Calculated properties

Task: estimate the r2SCAN result for Y2PdCu3 [Pmc2_1, orthorhombic] (NM calculation).
Answer: volumetric mass density 7.23 g cm⁻³, cohesive energy Ec 4.43 eV/atom and density of states at the Fermi level 0.714 per eV per atom